First-principles data

Q: What does DFT-PBEsol give for InIr2Ti (P4/mmm)?
A: The DOS within ~0.2 eV of EF is 0.520 states/eV per atom, the average band velocity magnitude at EF is 3.911 10⁵ m/s, the VRH shear modulus G is 92.53 GPa, the Hill-averaged Young's modulus is 244.6 GPa, the elastic constant C11 is 314.2 GPa and the elastic constant C12 is 181.5 GPa.